crystal, symmetry, functional, Sommerfeld constant γ [mJ/(mol K²)]
titanium silicide (TiSi), No. 63, PBEsol with the coupling to phonons, 1.67
ThNb2Si2C, No. 123, PBEsol with the coupling to phonons, 10.70
La-Co-In compound LaCoIn5, No. 123, PBEsol with the coupling to phonons, 7.31
Li-Ag-Be compound LiAgBe4, No. 216, PBEsol with the coupling to phonons, 2.65
D019 LaAl3, -, PBEsol with the coupling to phonons, 4.61
titanium rhenium beryllium silicide (Ti3Re3BeSi2), No. 189, PBEsol with the coupling to phonons, 16.06
Li-Ca compound LiCa, No. 221, PBEsol with the coupling to phonons, 5.00
Zr-Nb-W-Al compound Zr4Nb5WAl2, No. 38, PBEsol with the coupling to phonons, 98.97